cuprorivaite (calcium copper tetrasilicate)
functional: r2SCAN+U
formation energy: -2.9 eV per atom

tetragonal SiS2 [I-42d], temperature: 300
functional: Boltzmann equation in the hybrid HSE06
mean lattice thermal conductivity at 300 K by the Boltzmann equation in HSE06: 13.85 W/(m K)
lattice thermal conductivity in its worst direction at 300 K by the Boltzmann equation in HSE06: 13.12 W/(m K)
ratio of the best direction's lattice thermal conductivity to the worst's at 300 K by the Boltzmann equation in HSE06: 1.17
mean width of the phonons, as a share of their frequency, at 300 K by the Boltzmann equation in HSE06: 0.57 %

MgB4 [Pnma], (101) surface
functional: DFT-LDA
surface energy: 2.3 J/m²

CaV2O6 (calcium metavanadate) [C2/m]
functional: r2SCAN meta-GGA
formation energy: -2.8 eV per atom
expt.: formation enthalpy -2.6824 eV/atom (single crystal, 298 K)

LiMg2GaSe4 [I-42m]
functional: r2SCAN+rVV10
shear modulus: 18 GPa
Young's modulus: 47 GPa

Ta3C2 [R-3m]
functional: r2SCAN, with independent particles
film's extinction coefficient k at 365 nm: 2.40
film's refractive index n at 365 nm: 2.55

Ti7NbN8 [Fm-3m]
functional: r2SCAN meta-GGA
resistivity at 300 K of a square wire 8 nm wide in r2SCAN, with any correction for spin-orbit coupling: 30.5 μΩ cm
Drude lifetime of the electrons at 300 K in r2SCAN, with any correction for spin-orbit coupling: 3.9 fs
phonon-limited resistivity at 77 K by Ziman's formula in r2SCAN, with any correction for spin-orbit coupling: 2.62 μΩ cm
plasma energy in r2SCAN, with any correction for spin-orbit coupling: 6.99 eV
rise of the phonon-limited resistivity with temperature at 300 K: 0.410 % per K
ratio of the highest to the lowest resistivity by direction in r2SCAN, with any correction for spin-orbit coupling: 1.00

MgBe2Te3 [Cc]
functional: r2SCAN+rVV10
volume: 26 Å³ per atom